Formula; Space group; System; Functional; Remark; Result
orthorhombic Ca2SnO4 (calcium orthostannate); Pbam, #55; P_O (4-fold site), 1 in 16; DFT-PBEsol; -; "total spin moment ms of the cell 1 μ_B; largest single-site spin moment (m_max) 0.477 μ_B"
monoclinic Ga2Ti2O7; P2_1/c, #14; Zn_Ga, 1 in 8; SOGGA; -; "total spin moment ms of the cell 0.999 μ_B; largest single-site spin moment (m_max) 0.527 μ_B"
wurtzite gallium nitride; -; Ti_Ga, 1 in 24; DFT-HSE06; doubtful; total spin moment ms of the cell 1 μ_B
beta-lithium orthotantalate; C2/c, #15; Pt_Li (site 3 of 3), 1 in 12; DFT-PBEsol; -; "total spin moment ms of the cell 1 μ_B; largest single-site spin moment (m_max) 0.547 μ_B"
monoclinic FePTe; P2_1/c, #14; neutral V_Te, 36-atom cell; mTASK; doubtful; "total spin moment ms of the cell 4 μ_B; largest single-site spin moment (m_max) 2.273 μ_B"
tetragonal Zn3Al2Sn3N8; P-4, #81; neutral V_Sn (site 2 of 2), 32-atom cell; DFT (LDA); -; "total spin moment ms of the cell 0.009 μ_B; largest single-site spin moment (m_max) 0.001 μ_B"
HfGaF5; C2/c; Ta substituting for Hf, 1 in 4; DFT-r2SCAN; -; total spin moment ms of the cell 1 μ_B
monoclinic Cs3RbAu2P2; Pm, #6; neutral V_P (6-fold site), 32-atom cell; DFT-HSE06; doubtful; total spin moment ms of the cell 1 μ_B